Calculated properties

non-crystalline SiO$_2$ bearing 4.1 surface OH groups per nm², reaction O-H* + O-BF2* → (O)2BF* + HF (later ligand exchange; following O-H* + BF3 → O-BF2* + HF; the grafted B is bonded to one O and one OH of the surface), periodic cell with a 1.45 nm² cross section
functional: transition-state theory on rev-vdW-DF2//r2SCAN+rVV10
remark: r2SCAN+rVV10 missed its lab check on barriers; one patch of a glass that a learned potential made
log₁₀(k/s⁻¹) for barrier crossing at 100 °C: 0.4
log₁₀(k/s⁻¹) for barrier crossing at 200 °C: 2.9
log₁₀(k/s⁻¹) for barrier crossing at 300 °C: 4.6
log₁₀(k/s⁻¹) for barrier crossing at 400 °C: 5.7

(2×1)-reconstructed Si(100) surface with one NH$_2$/H pair on every dimer and all NH$_2$ on the same side of the row, etch step (*Si)2(*SiH)Si(NH2) + H2O(g) + H2O(g) → (*Si)2Si(NH2)(OH) + *SiH2 + H2O(g) (H2O breaking the Si-Si dimer bond, with a second H2O as the proton's relay), periodic slab with a lateral area of 1.18 nm²
functional: transition-state theory on HSE06-D3(BJ)//r2SCAN+rVV10
remark: r2SCAN+rVV10 missed its lab check on barriers; the saddle may be that of another motion
log10 of the rate constant in s⁻¹ for reaction from the adsorbed state at 25 °C: -16.2
log10 of the rate constant in s⁻¹ for reaction from the adsorbed state at 250 °C: -4.3
log10 of the rate constant in s⁻¹ for reaction from the adsorbed state at 600 °C: 2.0